La₂ZnCd₂Ga₂ in Cm by DFT-r2SCAN => average bond length from Zn to its 2 closest atoms 2.692 Å, average bond length from Cd to its 2 closest atoms 2.748 Å
Ba₄Ca₄ZnCd₃ in Cm by DFT-r2SCAN => average bond length from Zn to its 2 closest atoms 2.809 Å, average bond length from Cd to its 2 closest atoms 2.926 Å
Y₄Al₃Zn₃ in Amm2 by DFT-r2SCAN => average bond length from Zn to its 2 closest atoms 2.598 Å